DFT results

With r²SCAN+rVV10//rev-vdW-DF2, we obtain for Ru(PhEt)(chd) adsorbed on Ru(10-15) precovered with 1.2 PhEt per nm² (1.69 nm² cell, PhEt: ethylbenzene, chd: 1,3-cyclohexadiene) (remark: the same calculation in rev-vdW-DF2 missed its lab check on clean surfaces; an adsorbate's ring lies on the surface, and has nearly left its metal; a bond is so stretched that an adsorbate may be little more than its pieces; an adsorbed state may be short-lived) an adsorption energy relative to that on the clean surface (positive = destabilized) of 0.36 eV.